DFT results

| Compound | System | Functional | Remark | Result |
|---|---|---|---|---|
| α-cristobalite SiO2(101) surface with 4.9 single silanol groups per nm² | band of the O-H stretch of weakly hydrogen-bonded OH bonded to Si (one mode per cell) at the reacting site after the step Ga-O-H* + HfCl4 → Ga-O-HfCl3* + HCl (earlier: GaMe3 binds at O-H and loses Me as CH4, then H2O replaces the grafted group's Me with OH, releasing CH4 (twice)), 1.6 nm² cell | r2SCAN+rVV10 | not checked against measurements; the product may have lower forms | IIR per cell (E ⊥ surface) 20 km/mol |
| (2×1)-reconstructed Si(100) surface with each dimer capped by one NH2 and one H and all NH2 on the same side of the row | band of the wag of NH2 bonded to Si (the higher in wavenumber of 2 such; one mode per cell) at the reacting site after the step N-H* + MoO2Cl2 → N-MoO2Cl* + HCl, 1.2 nm² cell | rev-vdW-DF2 | not checked against measurements; the product may have lower forms | IIR per cell (E ⊥ surface) 25 km/mol |
| clean (111) surface of rhodium | band of the symmetric Ru-C stretch of CH bonded to two C and Ru (one mode per cell) at the reacting site after the step RuCp2 → Ru(C5H5)* + C5H5*, 1.0 nm² cell | rev-vdW-DF2 | not checked against measurements; the product may have lower forms | IIR per cell (E ⊥ surface) 0.9 km/mol |
| amorphous Si3N4 with surface NH2 (4.3 nm⁻²) and NH (4.3 nm⁻²) | band of the antisymmetric N-H stretch of hydrogen-bonded NH2 bonded to Si (one mode per cell) at the reacting site before the step N-H* + Hf(NMe2)4 → N-Hf(NMe2)3* + HNMe2, 1.2 nm² cell | GGA-PBEsol | not checked against measurements; one small patch, and a learned potential made the glass; rough, from few k-points | infrared band strength per cell, summed over the two in-plane axes 97 km/mol |
| otherwise H-covered Ge(110) | band of the Ge-H stretch of GeH bonded to three Ge (one mode per cell) beside the reacting site before the step AsH3(g) → AsH2* + H* (at two bonded surface atoms (bare Ge and bare Ge)), 1.4 nm² cell | r2SCAN+rVV10 | not checked against measurements | IIR per cell (E ⊥ surface) 17 km/mol |
| amorphous InGaZnO4 surface carrying 6.9 × 10¹⁴ OH/cm² | band of the antisymmetric deformation of CH3 bonded to C (4 modes per cell) at the reacting site before the step O-AlMe(OiPr)* + H2O → O-Al(OH)(OiPr)* + CH4 (earlier: AlMe2(OiPr) monomer binds at O-H and loses Me as CH4), 1.2 nm² cell | GGA-PBEsol | not checked against measurements; one small patch, and a learned potential made the glass; rough, from few k-points | infrared band strength per cell, summed over the two in-plane axes 6.2 km/mol |
| clean (0001) surface of ruthenium | band of the rock of CH3 bonded to Ru and Si (the 2nd highest in wavenumber of 3 such; one mode per cell) at the reacting site after the step SiHMe3 → SiMe3* + H*, 1.0 nm² cell | GGA-PBEsol | not checked against measurements; the product may have lower forms | IIR per cell (E ⊥ surface) 0.1 km/mol |
| clean (110) surface of tungsten | band of the in-plane vibration of H bonded to three W (the lower in wavenumber of 2 such; 2 modes per cell) at the reacting site after the step aniline → NHPh* + H* (aniline dissociates at a bond to H), 1.1 nm² cell | rev-vdW-DF2 | not checked against measurements; the product may have lower forms | IIR per cell (E ⊥ surface) 0.0 km/mol |
| monoclinic HfO2(001) after amination, bearing bridging NH2 at 3.8 nm⁻² and bridging OH at 3.8 nm⁻² | band of the bend of NH bonded to two Hf and Mo (the lower in wavenumber of 2 such; one mode per cell) at the reacting site after the step N-H* + MoO2Cl2 → N-MoO2Cl* + HCl, 1.1 nm² cell | GGA-PBEsol | not checked against measurements; the product may have lower forms; rough, from few k-points | infrared band strength per cell, summed over the two in-plane axes 450 km/mol |
| clean (110) surface of molybdenum | band of the umbrella of CH3 bonded to Mo and Si (mixed with the antisymmetric deformation of CH3 bonded to Mo and Si; 3 modes per cell) at the reacting site before the step Cl* + SiMe3* → SiMe3Cl (earlier: SiMe3Cl dissociates at its bond to Cl), 1.1 nm² cell | GGA-PBEsol | not checked against measurements | IIR per cell (E ⊥ surface) 4.5 km/mol |
| clean (111) surface of iridium | band of the umbrella of CH3 bonded to C (mixed with the antisymmetric deformation of CH3 bonded to C; one mode per cell) at the reacting site after the step Pt(MeCp)Me3 → Pt(MeCp)Me2* + Me*, 1.0 nm² cell | r2SCAN+rVV10 | not checked against measurements; other bonds also changed, which the equation doesn't show; the product may have lower forms | IIR per cell (E ⊥ surface) 2.5 km/mol |
| hydroxylated wz-ZnO(0001) with 5.6 OH per nm² in bridging positions | band of the symmetric Mo-O stretch of O bonded to Mo and Zn (one mode per cell) at the reacting site after the step O-H* + MoO2Cl2 → O-MoO2Cl* + HCl, 1.1 nm² cell | GGA-PBEsol | not checked against measurements; the slab has an unscreened polarization field; the product may have lower forms | IIR per cell (E ⊥ surface) 40 km/mol |
| diamond(111) with 1 ML of H (one on each surface C atom) | band of the C-H stretch of CH3 bonded to N (3 modes per cell) at the reacting site after the step C-H* + Hf(NMe2)4 → C-Hf(NMe2)3* + HNMe2, 0.9 nm² cell | GGA-PBEsol | not checked against measurements; the product may have lower forms; rough, from few k-points | infrared band strength per cell, summed over the two in-plane axes 24 km/mol |
| hydroxylated α-Al2O3(1-102) (4.1 terminal OH/nm², 4.1 bridging OH/nm²) | band of the symmetric C-H stretch of CH3 bonded to Si (3 modes per cell) at the reacting site after the step O-H* + SiMe3(NMe2) → O-SiMe3* + HNMe2, 1.2 nm² cell | r2SCAN+rVV10 | not checked against measurements; the product may have lower forms | IIR per cell (E ⊥ surface) 8.0 km/mol |